Simulation summary

DFT-PBEsol gives rhombohedral RbYS2 [R-3m] (-2% equibiaxial strain in (0001)) a transverse sound velocity v_t of the polycrystalline aggregate of 2.798 km s⁻¹ and a Debye temperature from elastic wave velocities of 313.7 K.

DFT-PBEsol gives tetragonal Pb2MoWO8 [I-4] a heat of formation of -1.9 eV atom⁻¹.

DFT-PBEsol gives tetragonal Ca2Bi [I4/mmm] a bulk modulus of 34 GPa.

DFT-PBEsol gives rhombohedral Y2C (yttrium hypocarbide) [R-3m] (+3% [0001] uniaxial strain, lateral dimensions fixed) (remark: without LO-TO splitting) a highest Γ-point phonon frequency of 393 1/cm.

DFT-PBEsol gives InAl3As4 [R3m] a Debye temperature from elastic wave velocities of 330.9 K.

PET-OMAD-S (machine-learned potential) predicts that body-centered cubic wolfram (-3% equibiaxial strain in (001)) has an elastic strain energy of 41.46 meV/atom and an average in-plane stress (tensile positive) of -14.85 GPa.

RPBE+D3 gives cubic zinc monosulfide (sheared by +6.75% between the [001] and [110] axes) an elastic strain energy of 12.36 meV/atom and a shear component of the stress tensor of 3.009 GPa.

DFT-PBEsol gives beta-cristobalite silicon(IV) oxide [I-42d] (uniaxial [001] strain of -2%) an orientationally averaged effective hole mass (harmonic average) of 3.116 m0, an elastic strain energy of 1.515 meV/atom and a uniaxial stress (+ tensile, − compressive) of -1.401 GPa.

PET-OMAD-S (machine-learned potential) gives cubic Ti3Sb (remark: without LO-TO splitting) a highest Γ-point phonon frequency of 273 1/cm.

DFT-PBEsol predicts that trigonal Pt2Al3 [P-3m1] (-1.5% equibiaxial strain in (0001)) has a volume per atom of 16 Å3/atom.

LDA (VWN) predicts that geversite (platinum diantimonide) has a near-Fermi-level density of states (DOS, window half-width ≈ 0.4 eV) of 0.182 states/eV per atom.

DFT-PBEsol predicts that tetragonal W3Re [P42/mmc] has a calculated electronic band gap of 0.0 eV. As measured, W3Re (A15, Pm-3n) has a band gap of 0 eV (a metal, no gap).

PBE+SOC gives tetragonal AlNbRu2 [P4/mmm] a near-Fermi-level density of states (DOS, window half-width ≈ 0.2 eV) of 0.307 states/eV per atom and a mean Fermi speed of 4.428 10⁵ m/s.

DFT (r2SCAN) gives tetragonal TiTaNbAl5 [P4/mmm] a near-Fermi-level density of states (DOS, window half-width ≈ 0.2 eV) of 0.320 states/eV per atom.

DFT-PBEsol predicts that rock-salt ScS [Fm-3m] (at 5 GPa) has a near-Fermi-level density of states (DOS, window half-width ≈ 0.2 eV) of 0.475 states/eV per atom, a mean Fermi speed of 7.859 10⁵ m/s, a Hill shear modulus of 66.95 GPa, a Hill Young's modulus E_H of 171.8 GPa, an elastic stiffness constant C11 of 327.4 GPa and an elastic stiffness constant C12 of 33.93 GPa.

LAK gives rhombohedral ScAlN2 [R3m] (uniaxial [1-100] strain of -1.6%) a calculated electronic band gap of 3.6 eV.